DFT results

CaMn2P2 in P-3m1, (10-10) surface by r²SCAN → surface energy 1.30 J m⁻²
In3 Mg4 S16 Sc5 (0001) surface in #166 by r²SCAN+rVV10 → surface energy 0.93 J m⁻²
Cs3 Sb1 Se3 (110) surface in #198 by r²SCAN+rVV10 → surface energy 0.25 J m⁻²
O6 Pb2 Ti1 Zr1 (100) surface in #107 by r²SCAN → surface energy 0.99 J m⁻²
Co3 Ni2 Pd1 (10$\bar{1}$) surface in #12 by r²SCAN → surface energy 1.97 J m⁻²
Cd14SiTe16 in I-42m, (211) surface by r²SCAN+rVV10 → surface energy 0.45 J m⁻²
Ge1 Ru4 Sn1 Ta2 (213) surface in #141 by r²SCAN → surface energy 2.06 J m⁻²
Sc2Se2S in C2/m, (131) surface by r²SCAN → surface energy 0.50 J m⁻²